{"compound": "3C-SiC", "space_group": "F-43m", "system": "P on Si's site next to interstitial H, 3C polytype, charge +1, spin 1/2, about C3v symmetry, nucleus: C with 4 Si at 1.87 to 1.90 Å, 3.56 Å from the atom with the most spin, mean of 3 alike", "method": "HSE06 hybrid DFT", "remark": "this charge is never the stable one", "smallest-magnitude principal component of the carbon-13 HFC tensor [MHz]": 7.08, "intermediate-magnitude principal value of the ¹³C hyperfine tensor [MHz]": 7.12, "largest-magnitude principal component of the carbon-13 HFC tensor [MHz]": 7.76, "core-polarization contribution to the ¹³C isotropic hyperfine coupling constant [MHz]": 0.28}
{"compound": "C", "space_group": "Fd-3m", "system": "Se on C's site, charge -1, spin 1/2, about Cs symmetry, nucleus: C with 4 C at 1.53 to 1.57 Å, 3.07 Å from the atom with the most spin, mean of 2 alike", "method": "HSE06 hybrid DFT", "remark": "this charge is never the stable one; probably depends on the cell's size", "smallest-magnitude principal component of the carbon-13 HFC tensor [MHz]": 30.8, "intermediate-magnitude principal value of the ¹³C hyperfine tensor [MHz]": 31.4, "largest-magnitude principal component of the carbon-13 HFC tensor [MHz]": 33.6, "core-polarization contribution to the ¹³C isotropic hyperfine coupling constant [MHz]": 0.18}